Calculated properties

ordered Ba<sub>0.5</sub>Ca<sub>0.5</sub>As (P-6m2, hexagonal) | HISS | volume: 31.4 Å³ per atom
TaMoIr<sub>2</sub> (I-4m2, tetragonal), at the lattice parameters of TaFeIr<sub>2</sub> | DFT-r2SCAN | density of states within about 0.2 eV of the Fermi level: 0.767 states/eV per atom | mean Fermi velocity: 4.290 10⁵ m/s
Zr2Pt2PbSn (R3m) | DFT-PBEsol (remark: doubtful) | mean electronic relative permittivity: 18.24 | long-wavelength refractive index (mean over directions): 4.271
Ca<sub>2</sub>Mg<sub>3</sub>Pd<sub>2</sub> (C2/m, monoclinic), +1% isotropic strain within the (001) plane | DFT-PBEsol | computed band gap: 0.00 eV
CV<sub>2</sub> (P-3m1, trigonal), +3.6% [0001]/[1-100] shear strain | DFT-PBEsol | lowest optical phonon at the zone centre (negative if imaginary): 213.1 cm⁻¹
AgPd (P3m1, trigonal) | DFT (LDA) | volume: 15.0 Å³ per atom
Al<sub>4</sub>GeHfO<sub>10</sub> (Amm2, orthorhombic), P = 2.5 GPa | DFT-PBEsol | computed band gap: 4.01 eV
RbCrF<sub>6</sub> (R-3, rhombohedral), -3.6% isotropic strain within the (0001) plane | LDA+U | volume: 12.6 Å³ per atom